{"compound": "silicon (001) (clean, 2x1 reconstruction)", "system": "band of the Si-C stretch of CH3 bonded to Si (mixed with the wag of SiH2 bonded to C and Ge; one mode per cell) at the reacting site after the step SiH3CH3(g) → SiH2CH3* + H* (at neighbouring atoms of two dimers in one row (bare Ge and bare Ge)), 2.4 nm² surface cell", "method": "rev-vdW-DF2", "remark": "the product may have lower forms", "d_avg of the bonds involved in the stretching mode [angstrom]": 1.883}
{"compound": "fluorinated hexagonal La2O3(0001), with 15.0 F per nm²", "system": "band of the La-F stretch of F bonded to three La (one mode per cell), 1.2 nm² cell", "method": "GGA-PBEsol", "remark": "one of several forms of this termination", "d_avg of the bonds involved in the stretching mode [angstrom]": 2.411}
{"compound": "amorphous SiO2 slab bearing 4.1 OH per square nanometer of surface", "system": "band of the Si-C stretch of CH2 bonded to C and Si (mixed with the skeletal bend at Si bonded to C, two Cl and O; one mode per cell) at the reacting site after the step O-H* + Si(nPr)Cl3 → O-Si(nPr)Cl2* + HCl, 1.5 nm² surface cell", "method": "rev-vdW-DF2", "remark": "one small patch, and a learned potential made the glass; the product may have lower forms", "d_avg of the bonds involved in the stretching mode [angstrom]": 1.851}
{"compound": "NH2/NH-terminated β-Si3N4(0001) (6.0 NH2 nm⁻², 6.0 NH nm⁻²)", "system": "band of the symmetric N-H stretch of NH2 bonded to Si (2 modes per cell) at the reacting site after the step N-H* + Hf(NMe2)4 → N-Hf(NMe2)3* + HNMe2, 1.5 nm² surface cell", "method": "rev-vdW-DF2", "remark": "the product may have lower forms", "d_avg of the bonds involved in the stretching mode [angstrom]": 1.022}